Computed values

Within r2SCAN on HSE06 geometries, a complex of a vacancy on the Al sublattice and a substitutional S impurity at the N site in AlN (charge -1, spin 1/2, about C1 symmetry, nucleus: N with 3 Al at 1.87 to 1.89 Å, with the most spin) (remark: in a test radical the isotropic part was over 25% off the all-electron value) is found to have a ¹⁴N isotropic hyperfine coupling constant of 52.6 MHz and a ¹⁴N dipolar HFCC A_dip (A∥ = A_iso + 2A_dip) of 37.0 MHz. Mn on Ga's site next to interstitial N in wurtzite GaN [P63mc] (charge +1, spin 2, about Cs symmetry, nucleus: N with 1 N at 1.27 Å, 2 Ga at 2.01 Å and 1 Mn at 2.03 Å, part of the defect, 2.03 Å from the atom with the most spin) was studied in r2SCAN on HSE06 geometries (remark: a state with opposed spins is lower; not HSE06's ground state; in a test radical the isotropic part was over 25% off the all-electron value), where its ¹⁴N isotropic hyperfine coupling constant equals 5.26 MHz and its ¹⁴N dipolar HFCC A_dip (A∥ = A_iso + 2A_dip) equals 4.00 MHz. Cu on B's site in BN [F-43m] (charge 0, spin 1, about C2v symmetry, nucleus: N with 4 B at 1.54 to 1.57 Å, 3.93 Å from the atom with the most spin, mean of 4 alike) was studied in DD-PBE0 on HSE06 geometries, where its ¹⁴N isotropic hyperfine coupling constant equals 1.57 MHz, its ¹⁴N dipolar HFCC A_dip (A∥ = A_iso + 2A_dip) equals 0.50 MHz, its CQ(¹⁴N) equals -0.27 MHz and its spin-up minus spin-down electron count in the atom's Voronoi cell equals 0.014 electrons.